First-principles data

Calculations on Sc3CBi in Cmcm with r2SCAN yield a shortest Sc–C bond length of 2.30 Å and a shortest Sc–Bi bond length of 3.09 Å.

With r²SCAN+U, we obtain for AgCrF4 in Pmna a shortest Cr–F bond length of 1.87 Å and a shortest Ag–F bond length of 2.20 Å.

Calculations on AcPaS4 in P4/mmm with r²SCAN+rVV10 yield a shortest Pa–S bond length of 2.80 Å and a shortest Ac–S bond length of 3.00 Å.

With r2SCAN, we obtain for La5Pb3I in P63/mcm a shortest La–I bond length of 3.27 Å and a shortest La–Pb bond length of 3.34 Å.

Calculations on YCoSi3 in I4mm with r2SCAN yield a shortest Co–Si bond length of 2.20 Å and a shortest Y–Si bond length of 2.94 Å.

With r2SCAN, we obtain for Hf2NiPdCu2In2 in P-4m2 a shortest Hf–Cu bond length of 2.72 Å, a shortest Hf–Ni bond length of 2.72 Å, a shortest Cu–In bond length of 2.74 Å, a shortest Ni–In bond length of 2.74 Å and a shortest Pd–In bond length of 2.78 Å.

With r²SCAN+rVV10, we obtain for TlAgSnBr6 in P-31c a shortest Sn–Br bond length of 2.63 Å, a shortest Ag–Br bond length of 2.85 Å and a shortest Tl–Br bond length of 3.22 Å.

Calculations on BaNiAs in Pnma with r²SCAN+rVV10 yield a shortest Ni–As bond length of 2.31 Å and a shortest Ba–Ni bond length of 3.09 Å.

With r²SCAN+rVV10, we obtain for Ac2GeBr2 in R-3m a shortest Ac–Ge bond length of 3.18 Å and a shortest Ac–Br bond length of 3.21 Å.

With r2SCAN, we obtain for Dy2Fe12P7 in Pm a shortest Fe–P bond length of 2.20 Å and a shortest Dy–P bond length of 2.80 Å.

With r²SCAN+rVV10, we obtain for Hg2GeS4 in I-42m a shortest Ge–S bond length of 2.22 Å and a shortest Hg–S bond length of 2.55 Å.

With r2SCAN, we obtain for Sc2Fe9Al8 in R-3m a nearest-neighbour Fe–Fe distance of 2.45 Å, a shortest Fe–Al bond length of 2.50 Å and a shortest Sc–Al bond length of 2.95 Å.

Calculations on LiAcSi in P63/mmc with r2SCAN yield a shortest Li–Si bond length of 2.67 Å and a shortest Li–Ac bond length of 3.39 Å.

Calculations on NbTe3O9 in Cc with r2SCAN yield a shortest Nb–O bond length of 1.79 Å and a shortest Te–O bond length of 1.86 Å.

Calculations on SrLa2H8 in Immm with r2SCAN yield a nearest-neighbour H–H distance of 2.32 Å, a shortest La–H bond length of 2.39 Å and a shortest Sr–H bond length of 2.42 Å.

With r2SCAN, we obtain for LaHgO2Cl in P21/m a shortest Hg–O bond length of 1.99 Å, a shortest La–O bond length of 2.42 Å and a shortest Hg–Cl bond length of 3.05 Å.

Calculations on ZnFe2F6 in P4_2/mnm with r²SCAN+U yield a shortest Zn–F bond length of 1.99 Å and a shortest Fe–F bond length of 2.01 Å.

With r²SCAN+rVV10, we obtain for K2UPuS4 in P2/m a shortest U–S bond length of 2.80 Å, a shortest Pu–S bond length of 2.83 Å and a shortest K–S bond length of 3.18 Å.

Calculations on Sc2IrIn in P4/mmm with r2SCAN yield a shortest Sc–Ir bond length of 2.78 Å and a nearest-neighbour In–In distance of 3.14 Å.

Calculations on Li4GaTaO6 in C2 with r2SCAN yield a shortest Ga–O bond length of 1.98 Å, a shortest Ta–O bond length of 1.99 Å and a shortest Li–O bond length of 2.05 Å.

With r2SCAN, we obtain for Ba4Zn4Al in P4_2/n a shortest Zn–Al bond length of 2.61 Å and a shortest Ba–Zn bond length of 3.38 Å.

With r2SCAN, we obtain for Y3Sc2Cu3 in Immm a shortest Sc–Cu bond length of 2.76 Å and a shortest Y–Cu bond length of 2.98 Å.

Calculations on CaNF in C2/m with r2SCAN yield a nearest-neighbour N–N distance of 1.27 Å and a shortest Ca–F bond length of 2.33 Å.

Calculations on HfPt5As in P4/mmm with r2SCAN yield a shortest Pt–As bond length of 2.57 Å, a shortest Hf–Pt bond length of 2.83 Å and a nearest-neighbour Pt–Pt distance of 2.83 Å.